Computed values

Ca₂La₃NpN₆ in P1̄, triclinic by r²SCAN -> states at Fermi level with spin-orbit coupling 0.018 per eV per atom
Rb₂BiNpS₄ in P2/m, monoclinic by r²SCAN+rVV10 shifted to the HSE06 gap -> refractive index at long wavelengths 2.41, electronic permittivity 5.82, refractive index at 589 nm 2.65, birefringence at long wavelengths 0.225, birefringence at 589 nm 0.400, onset of direct absorption at 1 per μm 2.00 eV
Rb₃AsCl₆ in P2₁/c, monoclinic by r²SCAN+rVV10 -> electrons per atom (filled shells, Rb 4p) 6.0, band centre from the valence band top (filled shells, Rb 4p) -9.22 eV, electrons per atom (filled shells, As 4s) 2.0, band centre from the valence band top (filled shells, As 4s) -8.85 eV, electrons per atom (filled shells, As 4p) 2.2, electrons per atom (filled shells, Cl 3p) 5.6
Li₄IBrCl₂ in Pmn2₁, orthorhombic by r²SCAN+rVV10 shifted to the HSE06 gap -> refractive index at long wavelengths 1.69, electronic permittivity 2.86, refractive index at 589 nm 1.72, birefringence at long wavelengths 0.013, birefringence at 589 nm 0.015, Abbe number 38
Rb₂CuHgBr₅ in Cmc2₁, orthorhombic by r²SCAN+rVV10 -> field gradient Vzz (Cu) 3.52 ×10²¹ V/m², field gradient's asymmetry (Cu) 0.63, quadrupole coupling size (Cu) 18.7 MHz, highest NQR line (Cu) 9.96 MHz
Yb₂Pb in P6₃/mmc, hexagonal by r²SCAN -> computed band gap 0.00 eV
BaCuP in P6̄m2, hexagonal by r²SCAN -> mean electron effective mass 1.30 electron masses
Co₃Zn₄ in I4/mmm, tetragonal by r²SCAN -> reflectance (450 nm) 56 %, reflectance (550 nm) 59 %, reflectance (633 nm) 58 %, reflectance (650 nm) 60 %